non-crystalline Al2O3 with 7.2 surface OH groups per square nanometer, reaction [C8H17S]* + Mo(CO)6 → [C8H17S]Mo(CO)5* + CO at a full inhibitor layer of 1-octanethiol (bound by OctSH + OH* → C8H17S* + H2O; 4.5 per nm²), less one molecule per cell,, 1.11 nm² supercell / r²SCAN+rVV10 (remark: an unconfirmed saddle; one patch of a glass that a learned potential made; the slab has a lower form) / length of the reacting Mo–S bond in the transition-state structure: 3.24 Å / length of the reacting Mo–C bond in the transition-state structure: 2.43 Å